Computed values

| crystal | case | method | remark | shortest edge of the pseudocubic cell [Å] | middle edge of the pseudocubic cell [Å] | longest edge of the pseudocubic cell [Å] |
|---|---|---|---|---|---|---|
| aluminum-substituted tetragonal ZrO$_{2}$ (P42/nmc) with a cation doping level of 6.25%, a compensating vacancy concentration of 1.56% of O sites and sequential dopant filling of adjacent cation layers parallel to (010) of the ferroelectric phase | Zr$_{30}$Al$_{2}$O$_{63}$ periodic cell, no epitaxial constraint, relaxed lattice | LDA | not checked against measurements | 5.025 | 5.040 | 5.041 |
| O-deficient antipolar orthorhombic (Pbca) Hf$_{0.25}$Zr$_{0.75}$O$_{2}$ with 1.56% of the O sites vacant, uncompensated | no applied stress, one SQS realization with cell contents Zr$_{24}$Hf$_{8}$O$_{63}$ | r²SCAN+rVV10 | not checked against measurements | 5.022 | 5.065 | 5.250 |
| antipolar orthorhombic Pbca Hf$_{0.5}$Zr$_{0.5}$O$_{2}$ with a cerium cation fraction of 9.38% | no applied stress, one SQS realization with cell contents Zr$_{15}$Hf$_{14}$Ce$_{3}$O$_{64}$ | r2SCAN | - | 5.071 | 5.124 | 5.275 |
| non-polar orthorhombic (Pbcn) HfO2 with Se on 6.25% of the anion sites | stress-free, Hf32O60Se4 cell | r2SCAN | not checked against measurements | 5.035 | 5.255 | 5.767 |
| Ge-doped monoclinic Hf$_{0.5}$Zr$_{0.5}$O$_{2}$ (P21/c) with 6.25% of cation sites substituted | epitaxial constraint: polar phase (111), biaxial strain 0%, orientation of lowest energy for this phase, 1 SQS, Hf$_{15}$Zr$_{15}$Ge$_{2}$O$_{64}$ | LDA | not checked against measurements; the monoclinic phase is strongly distorted | 5.013 | 5.117 | 5.327 |
| tetragonal (P42/nmc) ZrO2 with Y on 6.25% of the cation sites, Gd on 6.25% of the cation sites and compensating vacancies on 3.12% of the O sites | stress-free, one quasi-random Zr28Y2Gd2O62 cell | HSE06 | not checked against measurements; the tetragonal cell is distorted, and is tetragonal only on average | 5.129 | 5.134 | 5.161 |
| silicon-doped tetragonal-phase HfO$_{2}$ (P42/nmc), doping level 6.25% of cation sites | epitaxial constraint: polar phase (001), biaxial strain -2%, orientation of lowest energy for this phase, 1 SQS, Hf$_{30}$Si$_{2}$O$_{64}$ | r²SCAN+rVV10 | not checked against measurements; the tetragonal cell is distorted, and is tetragonal only on average | 4.888 | 5.165 | 5.232 |
| antipolar Pbca phase of Hf$_{0.5}$Zr$_{0.5}$O$_{2}$ with Y substituted on 6.25% of the cation sites and 1.56% of the O sites vacant for charge compensation | epitaxial constraint: polar phase (001), biaxial strain +3%, orientation of lowest energy for this phase, 1 SQS, Hf$_{15}$Zr$_{15}$Y$_{2}$O$_{63}$ | r²SCAN+rVV10 | not checked against measurements | 4.911 | 5.207 | 5.420 |
| tetragonal P42/nmc ZrO$_{2}$ with Li substituting 6.25% of the cation sites and charge-compensating vacancies on 4.69% of the O sites | no applied stress, one SQS realization with cell contents Zr$_{30}$Li$_{2}$O$_{61}$ | LDA | not checked against measurements; the tetragonal cell has distorted in this method | 5.061 | 5.062 | 5.064 |
| antipolar Pbca phase of ZrO$_{2}$ with 12.5% of the cations replaced by Gd, another 6.25% by Ge and 3.12% of the O atoms removed for charge compensation | no applied stress, one SQS realization with cell contents Zr$_{26}$Gd$_{4}$Ge$_{2}$O$_{62}$ | LDA | not checked against measurements | 5.054 | 5.085 | 5.177 |
| non-polar orthorhombic (Pbcn) HfO2 with Ga on 12.5% of the cation sites and Ta on 12.5% of the cation sites | stress-free, one quasi-random Hf24Ga4Ta4O64 cell | r2SCAN | not checked against measurements | 4.847 | 5.154 | 5.700 |
| tetragonal (P42/nmc) ZrO2 with Al on 12.5% of the cation sites and Mo on 6.25% of the cation sites | stress-free, one quasi-random Zr26Al4Mo2O64 cell | r2SCAN | not checked against measurements; the tetragonal cell is distorted, and is tetragonal only on average | 5.045 | 5.066 | 5.250 |